amorphous In-Ga-Zn oxide (In:Ga:Zn = 1:1:2), O atom (neighbours Ga at 1.81 Å (which has 4 O), Zn at 2.04 Å (4 O), In at 2.13 Å (5 O)), defect-free, quenched sample 2, 1 eV broadening, energy scale calibrated to ZnO's measured peak | r2SCAN with half a core hole (remark: not checked against measurements; a learned potential made the glass) | O K-edge absorption intensity at the top of peak 1 of 2 (as a cross section): 1.21 Mb | O K-edge XAS peak cross-section (peak 2 of 2): 0.47 Mb
amorphous InGaZnO4 (cooled at 270 K/ps), O atom (of a hydroxyl; neighbours Ga at 1.87 Å (which has 4 O), In at 2.14 Å (6 O); H at 1.022 Å; 1.02 Å from the defect) at interstitial H (charge +1; as a hydroxyl; nearest metals Ga at 2.3 Å, Zn at 2.5 Å, Zn at 2.7 Å, In at 2.8 Å and In at 3.5 Å), 1 eV broadening, energy scale calibrated to ZnO's measured peak | LAK with a full core hole on r2SCAN geometries (remark: not checked against measurements; a learned potential made the glass; includes a lasting rearrangement of the glass) | O K-edge absorption intensity at the top of peak 1 of 4 (as a cross section): 0.88 Mb | O K-edge XAS peak cross-section (peak 2 of 4): 1.21 Mb | σ_peak (O K-edge XAS, peak 3 of 4): 0.50 Mb | σ_abs at the 4th of 4 O K-edge maxima: 0.36 Mb
Ga2O3 (amorphous), O atom (neighbours Ga at 1.90 Å (which has 4 O), Ga at 1.91 Å (4 O), Ga at 1.96 Å (5 O); 2.48 Å from the defect) at an O vacancy (charge +2; the missing O was bonded to 3 Ga; nearest metals Ga at 2.3 Å, Ga at 2.4 Å, Ga at 2.7 Å, Ga at 3.0 Å and Ga at 3.3 Å), 1 eV broadening, energies calibrated against the measured ZnO peak | r2SCAN with a full core hole (remark: not checked against measurements; a learned potential made the glass) | O K-edge absorption intensity at the top of peak 1 of 2 (as a cross section): 1.53 Mb | O K-edge XAS peak cross-section (peak 2 of 2): 0.75 Mb
a-InGaZnO (In:Ga:Zn = 1:3:6), O atom (of a hydroxyl; neighbours Zn at 2.08 Å (which has 5 O), Zn at 2.15 Å (5 O), In at 2.32 Å (6 O); H at 0.966 Å; 0.97 Å from the defect) at interstitial H (charge +1; as a hydroxyl; nearest metals Zn at 2.5 Å, Zn at 2.5 Å, Zn at 2.5 Å, In at 2.6 Å and Zn at 3.1 Å), 1 eV broadening, energies calibrated against the measured ZnO peak | LAK with a full core hole on r2SCAN geometries (remark: not checked against measurements; a learned potential made the glass) | O K-edge absorption intensity at the top of peak 1 of 3 (as a cross section): 1.54 Mb | O K-edge XAS peak cross-section (peak 2 of 3): 0.64 Mb | σ_peak (O K-edge XAS, peak 3 of 3): 0.71 Mb
In2O3 (amorphous), O atom (neighbours In at 2.07 Å (which has 5 O), In at 2.08 Å (6 O), In at 2.09 Å (5 O)), sample 2, generated by quenching, no defect introduced, smeared by 1 eV, energy axis anchored to the peak position measured for ZnO | LAK with a full core hole on r2SCAN geometries (remark: not checked against measurements; a learned potential made the glass) | O K-edge absorption intensity at the top of peak 1 of 2 (as a cross section): 0.94 Mb | O K-edge XAS peak cross-section (peak 2 of 2): 0.80 Mb
amorphous oxide of In and Zn in the atomic ratio 1:3, O atom (neighbours Zn at 1.90 Å (which has 4 O), In at 2.12 Å (5 O), Zn at 2.17 Å (5 O), In at 2.18 Å (6 O)), sample 3, generated by quenching, no defect introduced, smeared by 1 eV, energy axis anchored to the peak position measured for ZnO | r2SCAN with a full core hole (remark: not checked against measurements; a learned potential made the glass) | O K-edge absorption intensity at the top of peak 1 of 3 (as a cross section): 1.03 Mb | O K-edge XAS peak cross-section (peak 2 of 3): 0.76 Mb | σ_peak (O K-edge XAS, peak 3 of 3): 0.45 Mb
amorphous oxide of In and Ga in the atomic ratio 1:1, O atom (of a hydroxyl; neighbours In at 2.07 Å (which has 4 O), In at 2.18 Å (5 O); H at 0.981 Å; 0.98 Å from the defect) at interstitial H (charge +1; as a hydroxyl; nearest metals In at 2.6 Å, In at 2.7 Å, Ga at 2.8 Å, In at 2.8 Å and Ga at 2.9 Å), 1 eV broadening, energies calibrated against the measured ZnO peak | r2SCAN with half a core hole (remark: not checked against measurements; a learned potential made the glass) | O K-edge absorption intensity at the top of peak 1 of 2 (as a cross section): 0.62 Mb | O K-edge XAS peak cross-section (peak 2 of 2): 1.55 Mb
a-InGaZnO (In:Ga:Zn = 2:1:1), O atom (neighbours Ga at 1.87 Å (which has 5 O), Ga at 1.89 Å (4 O), In at 2.12 Å (5 O)), sample 2, generated by quenching, no defect introduced, smeared by 1 eV, energy axis anchored to the peak position measured for ZnO | r2SCAN with a full core hole (remark: not checked against measurements; a learned potential made the glass) | peak photoabsorption cross section in the single-peaked O K-edge spectrum: 1.38 Mb
amorphous In-Ga-Zn oxide (In:Ga:Zn = 3:1:2), O atom (of a hydroxyl; neighbours Zn at 1.94 Å (which has 4 O), In at 2.13 Å (6 O), In at 2.31 Å (5 O); H at 1.046 Å; 1.05 Å from the defect) at interstitial H (charge +1; as a hydroxyl; nearest metals Zn at 2.3 Å, Zn at 2.4 Å, In at 2.6 Å, In at 2.6 Å and In at 2.8 Å), 1 eV broadening, energy scale calibrated to ZnO's measured peak | r2SCAN with half a core hole (remark: not checked against measurements; a learned potential made the glass) | O K-edge absorption intensity at the top of peak 1 of 2 (as a cross section): 0.67 Mb | O K-edge XAS peak cross-section (peak 2 of 2): 1.46 Mb
amorphous oxide of In and Zn in the atomic ratio 1:1, O atom (neighbours Zn at 1.91 Å (which has 4 O), In at 2.15 Å (5 O), In at 2.19 Å (6 O), In at 2.20 Å (6 O)), sample 3, generated by quenching, no defect introduced, smeared by 1 eV, energy axis anchored to the peak position measured for ZnO | LAK with a full core hole on r2SCAN geometries (remark: not checked against measurements; a learned potential made the glass) | O K-edge absorption intensity at the top of peak 1 of 2 (as a cross section): 0.97 Mb | O K-edge XAS peak cross-section (peak 2 of 2): 0.87 Mb
a-InGaZnO (In:Ga:Zn = 10:1:1), O atom (neighbours In at 2.08 Å (which has 5 O), In at 2.14 Å (6 O), In at 2.25 Å (6 O)), sample 4, generated by quenching, no defect introduced, smeared by 1 eV, energy axis anchored to the peak position measured for ZnO | r2SCAN with a full core hole (remark: not checked against measurements; a learned potential made the glass) | O K-edge absorption intensity at the top of peak 1 of 2 (as a cross section): 0.93 Mb | O K-edge XAS peak cross-section (peak 2 of 2): 0.79 Mb
a-InGaZnO (In:Ga:Zn = 1:3:2), mean spectrum of 8 random O atoms, sample 3, generated by quenching, no defect introduced, smeared by 1 eV, energy axis anchored to the peak position measured for ZnO | LAK with a full core hole on r2SCAN geometries (remark: not checked against measurements; a learned potential made the glass) | O K-edge absorption intensity at the top of peak 1 of 3 (as a cross section): 0.92 Mb | O K-edge XAS peak cross-section (peak 2 of 3): 0.70 Mb | σ_peak (O K-edge XAS, peak 3 of 3): 0.64 Mb
a-InGaZnO (In:Ga:Zn = 5:1:3), O atom (neighbours Ga at 1.82 Å (which has 4 O), In at 2.18 Å (6 O), In at 2.21 Å (6 O); 2.76 Å from the defect) at an O vacancy (charge 0; the missing O was bonded to 2 In and 1 Zn; nearest metals In at 1.4 Å, In at 2.1 Å, Zn at 2.2 Å, In at 3.2 Å and Zn at 3.3 Å), 1 eV broadening, energies calibrated against the measured ZnO peak | r2SCAN with half a core hole (remark: not checked against measurements; a learned potential made the glass) | O K-edge absorption intensity at the top of peak 1 of 3 (as a cross section): 1.58 Mb | O K-edge XAS peak cross-section (peak 2 of 3): 0.88 Mb | σ_peak (O K-edge XAS, peak 3 of 3): 0.36 Mb
amorphous oxide of In and Ga in the atomic ratio 3:1, O atom (neighbours In at 2.12 Å (which has 6 O), In at 2.17 Å (5 O), In at 2.26 Å (6 O), In at 2.27 Å (5 O); 2.76 Å from the defect) at an O vacancy (charge +2; the missing O was bonded to 2 In and 1 Ga; nearest metals In at 2.4 Å, In at 2.5 Å, Ga at 3.0 Å, In at 3.2 Å and Ga at 3.4 Å), 1 eV broadening, energies calibrated against the measured ZnO peak | LAK with a full core hole on r2SCAN geometries (remark: not checked against measurements; a learned potential made the glass) | O K-edge absorption intensity at the top of peak 1 of 2 (as a cross section): 1.16 Mb | O K-edge XAS peak cross-section (peak 2 of 2): 0.88 Mb
a-InGaZnO (In:Ga:Zn = 3:1:1), O atom (neighbours Zn at 1.99 Å (which has 4 O), In at 2.07 Å (5 O), In at 2.09 Å (5 O)), sample 2, generated by quenching, no defect introduced, smeared by 1 eV, energy axis anchored to the peak position measured for ZnO | r2SCAN with half a core hole (remark: not checked against measurements; a learned potential made the glass) | O K-edge absorption intensity at the top of peak 1 of 3 (as a cross section): 0.93 Mb | O K-edge XAS peak cross-section (peak 2 of 3): 0.93 Mb | σ_peak (O K-edge XAS, peak 3 of 3): 0.73 Mb
a-InGaZnO (In:Ga:Zn = 1:1:4), O atom (of a hydroxyl; neighbours Ga at 1.94 Å (which has 5 O), Zn at 2.03 Å (4 O); H at 0.968 Å; 0.97 Å from the defect) at interstitial H (charge +1; as a hydroxyl; nearest metals Ga at 2.5 Å, Zn at 2.5 Å, Zn at 2.6 Å, Zn at 2.7 Å and In at 2.8 Å), 1 eV broadening, energies calibrated against the measured ZnO peak | r2SCAN with half a core hole (remark: not checked against measurements; a learned potential made the glass) | O K-edge absorption intensity at the top of peak 1 of 4 (as a cross section): 0.98 Mb | O K-edge XAS peak cross-section (peak 2 of 4): 1.39 Mb | σ_peak (O K-edge XAS, peak 3 of 4): 0.89 Mb | σ_abs at the 4th of 4 O K-edge maxima: 0.73 Mb
a-InGaZnO (In:Ga:Zn = 5:1:6), O atom (neighbours Zn at 1.94 Å (which has 3 O), In at 2.09 Å (6 O), In at 2.16 Å (6 O); 3.1 Å from the defect) at an O vacancy (charge 0; the missing O was bonded to 1 In, 1 Ga and 1 Zn; nearest metals Zn at 1.5 Å, Ga at 1.7 Å, In at 2.7 Å, Zn at 3.2 Å and Zn at 3.4 Å), 1 eV broadening, energies calibrated against the measured ZnO peak | r2SCAN with half a core hole (remark: not checked against measurements; a learned potential made the glass; it may ionize in a larger cell) | O K-edge absorption intensity at the top of peak 1 of 4 (as a cross section): 0.70 Mb | O K-edge XAS peak cross-section (peak 2 of 4): 0.70 Mb | σ_peak (O K-edge XAS, peak 3 of 4): 1.05 Mb | σ_abs at the 4th of 4 O K-edge maxima: 0.44 Mb
a-InGaZnO (In:Ga:Zn = 4:2:3), O atom (neighbours Ga at 1.80 Å (which has 4 O), Ga at 1.83 Å (4 O), In at 2.17 Å (6 O)), sample 2, generated by quenching, no defect introduced, smeared by 1 eV, energy axis anchored to the peak position measured for ZnO | r2SCAN with half a core hole (remark: not checked against measurements; a learned potential made the glass) | O K-edge absorption intensity at the top of peak 1 of 3 (as a cross section): 1.01 Mb | O K-edge XAS peak cross-section (peak 2 of 3): 1.11 Mb | σ_peak (O K-edge XAS, peak 3 of 3): 0.51 Mb